| Formula | Case | Functional | Remark | Result |
|---|---|---|---|---|
| uncovered (110) face of tantalum | C atom (in C5H5; bonded to H and 2 C, and to Ta of the surface) of the adsorbed product of the step RuCp2 → Ru(C5H5)* + C5H5*, coverage 0.81 per nm² | r2SCAN ΔSCF on r2SCAN+rVV10 geometries | its lab check passed, but had no case like this; the product may have lower forms | C 1s BE (vs. EF, one-point calibration to experiment) 283.87 eV |
| pristine AlN (10-10) facet | C atom (bonded to 3 H and C; one of 2 alike) of intact adsorbed Ru(EtCp)2, coverage 0.59 per nm² | HSE06 ΔSCF on r2SCAN+rVV10 geometries | its lab check passed, but had no case like this; partly dissociated, with a bond stretched by over 18% | BE(C 1s) relative to E_vac of the surface prior to adsorption (single-line experimental calibration) 290.29 eV |
| uncovered (110) face of tungsten | C atom (in C3NiO3; bonded to O and Ni, and to 3 W of the surface; one of 2 alike) of the adsorbed product of the step Ni(CO)4 → Ni(CO)3* + CO*, coverage 0.88 per nm² | PBEsol ΔSCF on r2SCAN+rVV10 geometries | its lab check passed, but had no case like this; the product may have lower forms | C 1s BE (vs. EF, one-point calibration to experiment) 284.87 eV |
| amorphous SiO2 on an amorphous InGaZnO4 substrate (structural model 2) | added C atom (bonded to 3 O at 1.24 to 1.31 Å; 4.7 Å into the amorphous InGaZnO4 from the interface) at C on O's site with added F (charge +5; 4.4 Å into the amorphous InGaZnO4 from the interface) in a stack | HSE06 ΔSCF | atoms' shifts narrowly missed their lab check; one small model of the interface; includes a wider rearrangement of the stack; an unsure alignment; atoms move off their sites | C 1s core-electron binding energy (CEBE) relative to Ev of amorphous InGaZnO4, after one-point calibration to experiment 288.73 eV |
| (2×2) adatom and rest-atom reconstruction of bare Si(111) | C atom (bonded to 3 H and C) of intact adsorbed EtSH, coverage 0.65 per nm² | PBEsol ΔSCF on r2SCAN+rVV10 geometries | its lab check passed, but had no case like this; the real surface's full reconstruction is left out; at best metastable, as a reacted form is lower | BE(C 1s) relative to E_vac of the surface prior to adsorption (single-line experimental calibration) 290.44 eV |
| OH-terminated m-HfO2(-111) (terminal OH: 2.3 nm⁻², bridging OH: 2.3 nm⁻²) | C atom (bonded to H and C, and to Hf of the surface) of intact adsorbed C2H2, coverage 0.76 per nm² | HSE06 ΔSCF on r2SCAN+rVV10 geometries | its lab check passed, but had no case like this; a bond of the surface opens | BE(C 1s) relative to E_vac of the surface prior to adsorption (single-line experimental calibration) 287.75 eV |
| SiO2(101) (α-cristobalite, OSiMe3: 2.4 nm⁻², OH: 2.4 nm⁻²) | C atom (in a molecule with no bond to the surface; bonded to 2 H, O and C; one of 4 alike) of intact adsorbed Si(OEt)4, coverage 0.61 per nm² | PBEsol ΔSCF on r2SCAN+rVV10 geometries | its lab check passed, but had no case like this; one of several forms of this termination | BE(C 1s) relative to E_vac of the surface prior to adsorption (single-line experimental calibration) 291.28 eV |
| uncovered (0001) face of cobalt | C atom (bonded to H and 2 C, and to 2 Co of the surface; one of 2 alike) of intact adsorbed thiophene, coverage 1.19 per nm² | PBEsol ΔSCF on r2SCAN+rVV10 geometries | its lab check passed, but had no case like this; at best metastable, as a reacted form is lower | C 1s BE (vs. EF, one-point calibration to experiment) 284.72 eV |
| bare diamond(100), with symmetric dimers (2×1) | C atom (bonded to 3 H and C; C-C 1.51 Å) of intact adsorbed acetylacetone (enol), coverage 0.99 per nm² | r2SCAN ΔSCF on r2SCAN+rVV10 geometries | at best metastable, as a reacted form is lower | BE(C 1s) relative to E_vac of the surface prior to adsorption (single-line experimental calibration) 289.72 eV; carbon 1s core-electron binding energy shift (ΔCEBE) from the same level in the substrate -1.24 eV; initial-state term of ΔEB(C 1s) relative to the substrate line -2.17 eV; final-state (screening) contribution to the C 1s binding energy shift from the substrate line 0.93 eV |
| uncovered (100) face of copper | C atom (bonded to O and Mo, and to 2 Cu of the surface; one of 2 alike) of intact adsorbed Mo(CO)6, coverage 0.99 per nm² | RPBE ΔSCF on r2SCAN+rVV10 geometries | its lab check passed, but had no case like this; at best metastable, as a reacted form is lower | C 1s BE (vs. EF, one-point calibration to experiment) 285.31 eV |
| clean β-Si3N4(0001) surface | C atom (in C5H5; bonded to H and 2 C; one of 4 alike) of reacted MgCp2 (split into C5H5Mg (on N and Si) and C5H5 (on Si)), coverage 0.67 per nm² | r2SCAN ΔSCF on r2SCAN+rVV10 geometries | its lab check passed, but had no case like this; the surface is metastable, as it has a lower form; other products may be lower | BE(C 1s) relative to E_vac of the surface prior to adsorption (single-line experimental calibration) 289.56 eV |
| hydroxylated w-ZnO(0001) with a bridging OH coverage of 5.6 nm⁻² | C atom (bonded to 3 H and C; one of 2 alike) of intact adsorbed ZnEt2, coverage 0.92 per nm² | HSE06 ΔSCF on r2SCAN+rVV10 geometries | its lab check passed, but had no case like this; the slab has an unscreened polarization field; the slab's own field lowers the top's lines by roughly 0.2 eV against the substrate's; at best metastable, as a reacted form is lower; a bond of the surface opens | BE(C 1s) relative to E_vac of the surface prior to adsorption (single-line experimental calibration) 288.25 eV |
| clean Si0.5Ge0.5(100)-p(2×2) with buckled dimers | C atom (in C2H5; bonded to 2 H and C, and to Si of the surface) of reacted ZnEt2 (split into C2H5Zn (on Ge) and C2H5 (on Si)), coverage 0.82 per nm² | r2SCAN ΔSCF on r2SCAN+rVV10 geometries | its lab check passed, but had no case like this; one random arrangement of the alloy; other products may be lower | BE(C 1s) relative to E_vac of the surface prior to adsorption (single-line experimental calibration) 288.86 eV |
| distorted, bare (100) slab of cubic TaN | C atom (bonded to 3 H and Al, and to Ta of the surface) of intact adsorbed AlMe2(OiPr), coverage 0.65 per nm² | PBEsol ΔSCF on r2SCAN+rVV10 geometries | its lab check passed, but had no case like this; the thin slab distorts; the surface is metastable, as it has a lower form; the slab is probably too thin, so it may be 0.4 eV off | C 1s BE (vs. EF, one-point calibration to experiment) 284.60 eV |
| Ru(0001) with a quarter monolayer of atomic oxygen adsorbed at hcp hollows in a (2×2) arrangement | C atom (in C12H9Co2O6; bonded to O and Co, and to Ru of the surface) of reacted dicobalt hexacarbonyl tert-butylacetylene (split into C12H9Co2O6 (on O and Ru) and H (on Ru)), coverage 0.57 per nm² | r2SCAN ΔSCF on r2SCAN+rVV10 geometries | its lab check passed, but had no case like this; other products may be lower | C 1s BE (vs. EF, one-point calibration to experiment) 285.55 eV |
| bare rutile TiO2(110) | C atom (in C5H7O2; bonded to O and 2 C; one of 2 alike) of reacted acetylacetone (enol) (split into C5H7O2 (on Ti) and H (on O)), coverage 0.87 per nm² | PBEsol ΔSCF on r2SCAN+rVV10 geometries | other products may be lower | BE(C 1s) relative to E_vac of the surface prior to adsorption (single-line experimental calibration) 292.79 eV |
| hydroxylated bixbyite In2O3(111), with 3.4 bridging OH per nm² | C atom (in C5HF6O2; bonded to O and 2 C; one of 2 alike) of reacted hexafluoroacetylacetone (enol) (split into C5HF6O2 (on In) and H (on O)), coverage 0.56 per nm² | PBEsol ΔSCF on r2SCAN+rVV10 geometries | its lab check passed, but had no case like this; other products may be lower; less sure, as electrons probably drifted into a level that the hole pulls down | BE(C 1s) relative to E_vac of the surface prior to adsorption (single-line experimental calibration) 291.65 eV |
| uncovered (111) face of platinum | C atom (bonded to H and 2 C, and to Pt of the surface) of intact adsorbed hexafluoroacetylacetone (enol), coverage 0.94 per nm² | r2SCAN ΔSCF on r2SCAN+rVV10 geometries | its lab check passed, but had no case like this | C 1s BE (vs. EF, one-point calibration to experiment) 284.28 eV |
| bare Ir(111) | C atom (in C2H5; bonded to 3 H and C; one of 2 alike) of reacted GaEt3 (split into C2H5Ga (on Ir) and 2 × C2H5 (on Ir)), coverage 0.98 per nm² | PBEsol ΔSCF on r2SCAN+rVV10 geometries | its lab check passed, but had no case like this; other products may be lower | C 1s BE (vs. EF, one-point calibration to experiment) 283.67 eV |
| monoclinic HfO2(001) film with Ti3AlC(001) top and bottom electrodes | C atom (bonded to 6 Ti at 2.02 to 2.10 Å; 2.9 Å from the defect's centre; 2.0 Å into the electrode from the electrode's other outer plane) at interstitial H (4.1 Å into the electrode from the electrode's outer plane) in a stack | r2SCAN ΔSCF | atoms' shifts narrowly missed their lab check; one small model of the interface; the stack's own moments are left out | C 1s core-electron binding energy (CEBE) from the Fermi level, with one-line calibration to experiment 282.03 eV; ΔBE of C 1s (reference: mean line inside the electrode, defect absent) 0.04 eV |
| uncovered (0001) face of titanium | C atom (in C5HF4O2; bonded to H and 2 C, and to 2 Ti of the surface) of reacted hexafluoroacetylacetone (enol) (split into C5HF4O2 (on Ti), 2 × F (on Ti) and H (on Ti)), coverage 0.84 per nm² | r2SCAN ΔSCF on r2SCAN+rVV10 geometries | its lab check passed, but had no case like this; other products may be lower | C 1s BE (vs. EF, one-point calibration to experiment) 284.68 eV |
| hydroxyl-covered (0001) face of alpha-Al2O3 bearing 15.3 bridged OH groups per square nanometre | C atom (in a molecule with no bond to the surface; bonded to O and Ru; one of 3 alike) of intact adsorbed tricarbonyl(2,3-dimethylbutadiene)ruthenium, coverage 0.73 per nm² | r2SCAN ΔSCF on r2SCAN+rVV10 geometries | its lab check passed, but had no case like this | BE(C 1s) relative to E_vac of the surface prior to adsorption (single-line experimental calibration) 291.76 eV |
| hydroxylated monoclinic ZrO2 (-111) facet with 4.5 μ-OH groups per nm² | C atom (bonded to H and 2 C; one of 4 alike) of intact adsorbed MgCp2, coverage 0.75 per nm² | r2SCAN ΔSCF on r2SCAN+rVV10 geometries | its lab check passed, but had no case like this; partly dissociated, with a bond stretched by over 18%; a bond of the surface opens | BE(C 1s) relative to E_vac of the surface prior to adsorption (single-line experimental calibration) 287.86 eV |
| pristine Cu2O (111) facet | C atom (bonded to H and 2 C, and to Cu of the surface) of intact adsorbed hexafluoroacetylacetone (enol), coverage 0.81 per nm² | PBEsol ΔSCF on r2SCAN+rVV10 geometries | its lab check passed, but had no case like this; another termination may be more stable; the surface is metastable, as it has a lower form; includes a rearrangement of the slab; at best metastable, as a reacted form is lower | BE(C 1s) relative to E_vac of the surface prior to adsorption (single-line experimental calibration) 289.69 eV |
| Mo(110)-(2×1) with 0.5 ML of O in threefold hollow sites | C atom (in C12H27HfO3; bonded to O and 3 C; one of 3 alike) of reacted Hf(OtBu)4 (split into C12H27HfO3 (on O) and C4H9O (on Mo)), coverage 0.55 per nm² | RPBE ΔSCF on r2SCAN+rVV10 geometries | its lab check passed, but had no case like this; other products may be lower | C 1s BE (vs. EF, one-point calibration to experiment) 286.34 eV |
| clean (100) surface of germanium with p(2×2) ordering of buckled dimers | C atom (bonded to 3 H and N; one of 3 alike) of intact adsorbed NMe3, coverage 0.78 per nm² | r2SCAN ΔSCF on r2SCAN+rVV10 geometries | - | BE(C 1s) relative to E_vac of the surface prior to adsorption (single-line experimental calibration) 290.96 eV |